{"compound": "Ba3InZn", "space_group": "Cmcm", "method": "r2SCAN+rVV10", "permittivity at 633 nm (ε1)": -6.5, "permittivity at 633 nm (ε2)": 13}
{"compound": "Al3Co2Fe", "space_group": "P4/mmm", "method": "r2SCAN", "log moment slope with log volume": 2.54, "hydrostatic bulk modulus [GPa]": 158}
{"compound": "La4Sc", "space_group": "I4/mmm", "method": "r2SCAN", "elastic constant (C11) [GPa]": 53.6, "elastic constant (C12) [GPa]": -1.0, "elastic constant (C13) [GPa]": 22.3, "elastic constant (C33) [GPa]": 44.8, "elastic constant (C44) [GPa]": 30.0, "elastic constant (C66) [GPa]": 11.0}
{"compound": "Ca4GaRu", "space_group": "C2/c", "method": "r2SCAN", "electrons per atom (filled shells, Ru 4d)": 8.0, "band centre from the Fermi level (filled shells, Ru 4d) [eV]": -1.74, "electrons per atom (filled shells, Ga 4s)": 1.7, "band centre from the Fermi level (filled shells, Ga 4s) [eV]": -5.71, "electrons per atom (filled shells, Ga 4p)": 3.7, "band centre from the Fermi level (filled shells, Ga 4p) [eV]": -1.05}
{"compound": "BaLaPdS3", "space_group": "Cmcm", "method": "r2SCAN+rVV10", "calculated band gap [eV]": 0.00}
{"compound": "AgAl8Y2", "space_group": "P4/mmm", "method": "r2SCAN", "volume [Å³ per atom]": 19.0}
{"compound": "Mg2N3Ta", "space_group": "Cmc2_1", "method": "r2SCAN", "electrons per atom (filled shells, Ta 5d)": 2.8, "band centre from the valence band top (filled shells, Ta 5d) [eV]": -2.85, "electrons per atom (filled shells, N 2p)": 4.6, "band centre from the valence band top (filled shells, N 2p) [eV]": -1.83}
{"compound": "Pr2Se5Zr", "space_group": "Pnma", "method": "r2SCAN", "electron mass (along b) [m_e]": 0.45, "electron mass (along a) [m_e]": 0.85, "electron mass (along c) [m_e]": 0.88}